DFT results

transition-state theory on ωB97M-V//r²SCAN+rVV10 gives the reaction O-H* + Ge2H6 → O-GeH3* + GeH4 on amorphous SiO<sub>2</sub> after drying, with exposed, strained Si and a free OH coverage of 1.4 per nm² (1.45 nm² cell, gas at 10 Pa) (remark: r2SCAN+rVV10 missed its lab check on sticking probabilities; one patch of a glass that a learned potential made; the slab has a lower form; with estimated vibrations) a log10 of the net rate per site in s⁻¹ at 150 °C, ignoring competing reactions of -22.0, a log10 of the net rate per site in s⁻¹ at 250 °C, ignoring competing reactions of -18.0, a log10 of the net rate per site in s⁻¹ at 350 °C, ignoring competing reactions of -15.2 and a log10 of the net rate per site in s⁻¹ at 450 °C, ignoring competing reactions of -13.2.
transition-state theory on HSE06-D3(BJ)//r²SCAN+rVV10 predicts that the reaction MoCl5 → MoCl4* + Cl* at a full inhibitor layer of pivalic acid (bound by tBuCOOH + OH* → C5H9O2* + H2O; 3.6 per nm²) on amorphous Al<sub>2</sub>O<sub>3</sub> with 7.2 OH per 100 Å² of surface (1.11 nm² cell, gas at 10 Pa) (remark: not checked against measurements; from a constrained structure, not a true saddle; one patch of a glass that a learned potential made; the final products' energy is unknown; the slab has a lower form; with estimated vibrations) has a log10 of the net rate per site in s⁻¹ at 250 °C, ignoring competing reactions of -32.9, a log10 of the net rate per site in s⁻¹ at 400 °C, ignoring competing reactions of -26.1 and a log10 of the net rate per site in s⁻¹ at 550 °C, ignoring competing reactions of -21.8.
transition-state theory on optB88-vdW//r²SCAN+rVV10 gives the reaction [CH3O3S]* + MoO2Cl2 → Cl* + [CH3O3S]MoO2Cl at a full inhibitor layer of methanesulfonic acid (bound by MeSO3H + NH2* → CH3SO3* + NH3; 3.4 per nm²) on non-crystalline Si<sub>3</sub>N<sub>4</sub> with 4.3 surface NH<sub>2</sub> and 4.3 surface NH per square nanometer (1.16 nm² cell, gas at 10 Pa) (remark: not checked against measurements; from a constrained structure, not a true saddle; its edge-sharing tetrahedra may be unusually reactive; one patch of a glass that a learned potential made; the slab has a lower form; with estimated vibrations) a log10 of the net rate per site in s⁻¹ at 250 °C, ignoring competing reactions of -16.3, a log10 of the net rate per site in s⁻¹ at 400 °C, ignoring competing reactions of -12.8 and a log10 of the net rate per site in s⁻¹ at 550 °C, ignoring competing reactions of -10.6.
transition-state theory on r²SCAN+rVV10 predicts that the reaction [S]* + MoF6 → F* + [S]MoF5* at a full inhibitor layer of butanethiol (bound by BuSH → C4H9* + S* + ½ H2; 2.7 per nm²) on bare W(110) slab (1.48 nm² cell, gas at 10 Pa) (remark: not checked against measurements; from a constrained structure, not a true saddle; the product can fall back, so it assumes a further step that takes 1 s; with estimated vibrations) has a log10 of the net rate per site in s⁻¹ at 250 °C, ignoring competing reactions of -4.0, a log10 of the net rate per site in s⁻¹ at 400 °C, ignoring competing reactions of -3.1 and a log10 of the net rate per site in s⁻¹ at 550 °C, ignoring competing reactions of -2.6.
transition-state theory on r²SCAN+rVV10 gives the reaction MoO2Br2 → MoO2Br* + Br* on amorphous Ta2O5 with 4.7 OH per nm² (1.27 nm² cell, gas at 10 Pa) (remark: this method missed its lab check on sticking probabilities; a higher saddle may lie on the way; includes a surface proton's move; one patch of a glass that a learned potential made; other bonds change too; the product can fall back, so it assumes a further step that takes 1 s; the saddle may be that of another motion; the slab has a lower form; with estimated vibrations) a log10 of the net rate per site in s⁻¹ at 150 °C, ignoring competing reactions of 4.1, a log10 of the net rate per site in s⁻¹ at 250 °C, ignoring competing reactions of 3.7, a log10 of the net rate per site in s⁻¹ at 350 °C, ignoring competing reactions of 1.2 and a log10 of the net rate per site in s⁻¹ at 450 °C, ignoring competing reactions of -0.9.
transition-state theory on optB88-vdW//r²SCAN+rVV10 predicts that the reaction Mo(PhEt)2 → C16H19Mo* + H* (by C-H scission; Mo(PhEt)2 = bis(ethylbenzene)molybdenum) at a full inhibitor layer of butanal (bound by butanal → C4H7O* + ½ H2; 5.9 per nm²), less one molecule per cell, on bare Mo(110) slab (1.54 nm² cell, gas at 10 Pa) (remark: not checked against measurements; assumes that the H is carried off; with estimated vibrations) has a log10 of the net rate per site in s⁻¹ at 150 °C, ignoring competing reactions of -12.2, a log10 of the net rate per site in s⁻¹ at 250 °C, ignoring competing reactions of -10.3 and a log10 of the net rate per site in s⁻¹ at 350 °C, ignoring competing reactions of -9.0.
transition-state theory on optB88-vdW//r²SCAN+rVV10 predicts that the reaction C3H9Si* + H2 → C3H10Si + H* at a full inhibitor layer of chlorotrimethylsilane (bound by SiMe3Cl → SiC3H9* + Cl*; 2.2 per nm²) on bare TiN(100) (1.78 nm² cell, gas at 10 Pa) (remark: r2SCAN+rVV10 missed its lab check on layers' densities and losses; the loss may only thin the layer) has a log10 of the net rate per site in s⁻¹ at 150 °C, ignoring competing reactions of -6.0, a log10 of the net rate per site in s⁻¹ at 250 °C, ignoring competing reactions of -4.3, a log10 of the net rate per site in s⁻¹ at 350 °C, ignoring competing reactions of -3.2 and a log10 of the net rate per site in s⁻¹ at 450 °C, ignoring competing reactions of -2.4.
transition-state theory on rev-vdW-DF2//r²SCAN+rVV10 gives the reaction O-[C4H12NSi]* + Hf(MeCp)2Me(OMe) → O-Hf(MeCp)2(OMe)* + [C4H12NSi]Me (Hf(MeCp)2Me(OMe) = methoxo(methyl)bis(methylcyclopentadienyl)hafnium) at a full inhibitor layer of bis(dimethylamino)dimethylsilane (bound by SiMe2(NMe2)2 + H* → SiC4H12N* + C2H7N; 1.7 per nm²), less one molecule per cell, on amorphous HfO<sub>2</sub> with 6.7 OH per 100 Å² of surface (1.19 nm² cell, gas at 10 Pa) (remark: not checked against measurements; an unconfirmed saddle; one patch of a glass that a learned potential made; other bonds change too; with estimated vibrations) a log10 of the net rate per site in s⁻¹ at 150 °C, ignoring competing reactions of -26.7, a log10 of the net rate per site in s⁻¹ at 250 °C, ignoring competing reactions of -22.6 and a log10 of the net rate per site in s⁻¹ at 350 °C, ignoring competing reactions of -19.8.
transition-state theory on r²SCAN+rVV10 gives the reaction MeSH → SMe* + H* (by S-H scission; MeSH = methanethiol) on bare Ru(0001) slab (1.01 nm² cell, gas at 10 Pa) (remark: this method missed its lab check on sticking probabilities) a log10 of the net rate per site in s⁻¹ at 150 °C, ignoring competing reactions of 4.6, a log10 of the net rate per site in s⁻¹ at 250 °C, ignoring competing reactions of 4.5, a log10 of the net rate per site in s⁻¹ at 350 °C, ignoring competing reactions of 4.5 and a log10 of the net rate per site in s⁻¹ at 450 °C, ignoring competing reactions of 4.5.
transition-state theory on rev-vdW-DF2//r²SCAN+rVV10 predicts that the reaction Ru(tmm)(CO)3 → Ru(tmm)(CO)2* + CO* (Ru(tmm)(CO)3 = tricarbonyl(trimethylenemethane)ruthenium) at a full inhibitor layer of (dimethylamino)trimethylsilane (bound by SiMe3(NMe2) → SiC3H9* + C2H6N*; 1.3 per nm²) on clean (001) surface of C54-type TiSi<sub>2</sub> (1.57 nm² cell, gas at 10 Pa) (remark: not checked against measurements; from a constrained structure, not a true saddle; the inhibitors move aside, over an unknown barrier; the product can fall back, so it assumes a further step that takes 1 s; the slab has a lower form; with estimated vibrations) has a log10 of the net rate per site in s⁻¹ at 150 °C, ignoring competing reactions of -3.8, a log10 of the net rate per site in s⁻¹ at 250 °C, ignoring competing reactions of -6.0 and a log10 of the net rate per site in s⁻¹ at 350 °C, ignoring competing reactions of -7.5.
transition-state theory on optB88-vdW//r²SCAN+rVV10 predicts that the reaction MoO2Cl2 → MoO2Cl* + Cl* at a full inhibitor layer of acetic acid (bound by AcOH → C2H3O2* + ½ H2; 6.8 per nm²) on bare Co(0001) (1.47 nm² cell, gas at 10 Pa) (remark: not checked against measurements; from a constrained structure, not a true saddle; the adsorbed precursor is ionized, so this holds only at about one per cell; the product can fall back, so it assumes a further step that takes 1 s; the top may be a constrained point on the way into the layer; with estimated vibrations) has a log10 of the net rate per site in s⁻¹ at 250 °C, ignoring competing reactions of -13.1, a log10 of the net rate per site in s⁻¹ at 400 °C, ignoring competing reactions of -13.1 and a log10 of the net rate per site in s⁻¹ at 550 °C, ignoring competing reactions of -13.1.
transition-state theory on HSE06-D3(BJ)//r²SCAN+rVV10 gives the reaction O-H* + MoOCl4 → O-MoOCl3* + HCl on hydroxylated monoclinic ZrO2(-111), with 4.5 bridging OH per nm² (1.33 nm² cell, gas at 10 Pa) (remark: r2SCAN+rVV10 missed its lab check on sticking probabilities; a lower path may exist; includes a rearrangement of the surface; the adsorbed product is no minimum) a log10 of the net rate per site in s⁻¹ at 150 °C, ignoring competing reactions of 4.2, a log10 of the net rate per site in s⁻¹ at 250 °C, ignoring competing reactions of 4.2, a log10 of the net rate per site in s⁻¹ at 350 °C, ignoring competing reactions of 4.1 and a log10 of the net rate per site in s⁻¹ at 450 °C, ignoring competing reactions of 4.1.
transition-state theory on optB88-vdW//r²SCAN+rVV10 gives the reaction GeH4 → GeH3* + H* on bare Si(100), with buckled dimers (p(2×2)) (1.18 nm² cell, gas at 10 Pa) (remark: r2SCAN+rVV10 missed its lab check on sticking probabilities; a lower path may exist) a log10 of the net rate per site in s⁻¹ at 150 °C, ignoring competing reactions of 2.3, a log10 of the net rate per site in s⁻¹ at 250 °C, ignoring competing reactions of 2.2, a log10 of the net rate per site in s⁻¹ at 350 °C, ignoring competing reactions of 2.1 and a log10 of the net rate per site in s⁻¹ at 450 °C, ignoring competing reactions of 2.1.
transition-state theory on r²SCAN+rVV10 gives the reaction O-H* + Ru(EtCp)2 → O-Ru(EtCp)* + EtCpH (Ru(EtCp)2 = bis(ethylcyclopentadienyl)ruthenium) on a-MoO<sub>3</sub> with 4.1 OH/nm² (Mo native oxide model) (1.46 nm² cell, gas at 10 Pa) (remark: this method missed its lab check on sticking probabilities; an electron probably moves on adsorption; its electronic state is in doubt; one patch of a glass that a learned potential made; the adsorbed molecule is an ion) a log10 of the net rate per site in s⁻¹ at 150 °C, ignoring competing reactions of -4.8, a log10 of the net rate per site in s⁻¹ at 250 °C, ignoring competing reactions of -1.5, a log10 of the net rate per site in s⁻¹ at 350 °C, ignoring competing reactions of -0.9 and a log10 of the net rate per site in s⁻¹ at 450 °C, ignoring competing reactions of -0.9.
transition-state theory on optB88-vdW//r²SCAN+rVV10 predicts that the reaction aniline → NHPh* + H* (by N-H scission) on bare Ir(111) slab (1.02 nm² cell, gas at 10 Pa) (remark: r2SCAN+rVV10 missed its lab check on sticking probabilities; assumes that the H is carried off) has a log10 of the net rate per site in s⁻¹ at 150 °C, ignoring competing reactions of 3.5, a log10 of the net rate per site in s⁻¹ at 250 °C, ignoring competing reactions of 4.3, a log10 of the net rate per site in s⁻¹ at 350 °C, ignoring competing reactions of 4.3 and a log10 of the net rate per site in s⁻¹ at 450 °C, ignoring competing reactions of 4.3.
transition-state theory on optB88-vdW//r²SCAN+rVV10 predicts that the reaction Hf(MeCp)2Me2 → Hf(MeCp)2Me* + Me* (Hf(MeCp)2Me2 = dimethylbis(methylcyclopentadienyl)hafnium) on bare Pt(111) slab (1.07 nm² cell, gas at 10 Pa) (remark: r2SCAN+rVV10 missed its lab check on sticking probabilities; a lower, reacted state exists; its electronic state is in doubt; with estimated vibrations) has a log10 of the net rate per site in s⁻¹ at 150 °C, ignoring competing reactions of 4.1, a log10 of the net rate per site in s⁻¹ at 250 °C, ignoring competing reactions of 4.1, a log10 of the net rate per site in s⁻¹ at 350 °C, ignoring competing reactions of 4.0 and a log10 of the net rate per site in s⁻¹ at 450 °C, ignoring competing reactions of 2.9.